Simulation summary

At the r2SCAN+rVV10 level, SrHf₂N₃ (P3̄m1) shows a shear modulus of 145 GPa and a Young's modulus of 351 GPa.
When VPt3 (Pm-3m) is measured, the saturation moment per atom is 0.0253 μB (Cu3Au type, atomically ordered). When VPt3 (phase not stated) is measured, the ordered moment is 1 μB (for V, 1.7 K, atomically ordered). At the r2SCAN meta-GGA level, L12 VPt₃ shows a largest atomic moment of 1.69 μB, a magnetisation of 0.27 T, a size of the spin polarisation at Fermi level of 62 % and a lead of parallel spins over the best other order of 41 meV per magnetic atom.